{"formula": "gas-phase reaction [InMe2(SMe)]2 → 2 InMe2(SMe)", "xc": "PBE0-D3(BJ)", "remark": "not checked against measurements", "ΔH_diss(298 K) [kJ/mol]": 159.8, "ΔrS(298 K, 1 bar) [J/(mol K)]": 214}
{"formula": "the gas-phase reaction Ta2Cl10 → 2 TaCl5", "xc": "rev-vdW-DF2//PBE0-D3(BJ)", "remark": "not checked against measurements", "dissociation enthalpy ΔH_diss at 298 K [kJ/mol]": 45.0}
{"formula": "the gas-phase reaction [GaCl2(OtBu)]2 → 2 GaCl2(OtBu)", "xc": "ωB97M(2)//PBE0-D3(BJ)", "remark": "not checked against measurements", "ΔH_diss(298 K) [kJ/mol]": 247.4}
{"formula": "gas-phase reaction [Ag(iPr-fmd)]2 → 2 Ag(iPr-fmd)", "case": "iPr-fmd: N,N'-diisopropylformamidinato", "xc": "ωB97M-V//PBE0-D3(BJ)", "remark": "not checked against measurements", "ΔH_diss(298 K) [kJ/mol]": 337.1, "reaction Gibbs free energy at 298 K and 1 bar [kJ/mol]": 270, "reaction Gibbs free energy at 500 K and 1 bar [kJ/mol]": 224, "reaction Gibbs free energy at 700 K and 1 bar [kJ/mol]": 179}
{"formula": "gas-phase reaction Ru2O2F8 → 2 RuOF4", "xc": "ωB97M-V//PBE0-D3(BJ)", "remark": "not checked against measurements", "dissociation enthalpy ΔH_diss at 298 K [kJ/mol]": 19.5}
{"formula": "gas-phase reaction Cu4I4 → 4 CuI", "xc": "r2SCAN+rVV10//PBE0-D3(BJ)", "remark": "not checked against measurements", "dissociation enthalpy ΔH_diss at 298 K [kJ/mol]": 787.5}
{"formula": "gas-phase reaction [ZnMeCl]2 → 2 ZnMeCl", "xc": "ωB97M(2)//PBE0-D3(BJ)", "remark": "not checked against measurements", "ΔH_diss(298 K) [kJ/mol]": 62.8}
{"formula": "gas-phase reaction [InF3]2 → 2 InF3", "xc": "r2SCAN-D4//PBE0-D3(BJ)", "ΔH_diss(298 K) [kJ/mol]": 201.8}